First-principles data

According to harmonic transition-state theory on r²SCAN+rVV10//rev-vdW-DF2, detachment of CO from surface-bound Ru(CO), with both CO and Ru staying adsorbed, on Ru(10-15) (remark: the same calculation in rev-vdW-DF2 missed its lab check on barriers; an earlier saddle may be higher) has a log10 of the forward rate coefficient in s⁻¹ at 200 °C of 10.5, a log10 of the forward rate coefficient in s⁻¹ at 300 °C of 10.8, a log10 of the forward rate coefficient in s⁻¹ at 400 °C of 11.1 and a log10(k_rev/s⁻¹) at 300 °C, per site at unit coverages of 10.6.